Cs3AlSb2 (P21/c), (100) surface / r²SCAN+rVV10 / VBM depth below vacuum 1.9 eV
Cu3Ga2VO6 (P6_3/mcm, no. 193) / r²SCAN+U / E_form -1.7 eV atom⁻¹
ErMgHg2 (Fm-3m, no. 225) / LDA / E_form -0.6 eV atom⁻¹
CuHgZnInTe4 (I-4, no. 82), temperature: 900, bands: hse06, carriers: holes, doping: 19 / AMSET without the carriers' screening of phonons (r²SCAN's bands fitted to HSE06's, with spin-orbit coupling) / AMSET thermopower at 900 K for 10¹⁹ cm⁻³ hole doping 405 μV K⁻¹ / (S²σ)_max for hole doping (AMSET, T = 900 K) 19.1 μW/(cm K²) / (S²σ)_max for hole doping along the highest-PF axis (AMSET, T = 900 K) 19.5 μW/(cm K²) / best-to-worst-axis S²σ ratio at 900 K from AMSET, at the hole concentration that maximises the best-axis S²σ 1.0 / figure of merit zT at 900 K and optimal hole doping, using an assumed value of κ_l 0.98
LaScP2O2N4 (C2/c), (110) surface / r2SCAN / E_surf 0.9 J m-2
Nd2MoO6 (C2/c, no. 15) / r2SCAN / E_form -3.1 eV atom⁻¹
Rb3CuO2F2 (Cmcm, no. 63), (010) surface plane / r²SCAN+rVV10 / E_surf 0.4 J m-2
Al4Si3O12 (I-43d, no. 220) / HSE06 / theoretical minimum direct band gap 5.74 eV / D_calc 1.52 g/cc / formation energy with respect to competing phases 314 meV/atom
B4As3P (I-42m, no. 121) / r2SCAN / magnetic moment per atom 0.0 μB/atom
CuRu2O4 (Fd-3m, no. 227) / r2SCAN / atomic volume 11 Å³/atom
CaCd3Ti2Sn2O12 (P1), (010) surface / r2SCAN / E_surf 1.3 J m-2
Na3Ge (P4_2/mnm, no. 136) / r2SCAN / D_calc 1.94 g/cc / formation energy with respect to competing phases 40 meV/atom / density of states at the Fermi level 0.47 per eV per atom